Computed values

Compound; Symmetry; System; Functional; Positron lifetime at the Ni vacancy [ps]
Mn2Ni; Immm, orthorhombic; vacancy: Ni; two-component LDA, unrelaxed; 173